Calculated properties

Compound & Space group & Method & Remark & Density of states within about 0.4 eV of the Fermi level [states/eV per atom] \\
\hline
LiIn2BiSe2 & I-4m2 & DFT (r2SCAN) & doubtful & 0.104 \\